Simulation summary

Task: estimate the r2SCAN+rVV10 result for NH3 adsorbed on a full inhibitor layer of (dimethylamino)trimethylsilane (bound by SiMe3(NMe2) → SiC5H14N* + ½ H2; 2.0 per nm²) on bare W(110) (1.48 nm² cell) (remark: includes a rearrangement of the surface).
Answer: shortest N–W distance between the molecule and the surface (N in the molecule, W in the surface) 2.29 Å and net Bader charge of the adsorbed molecule 0.03 e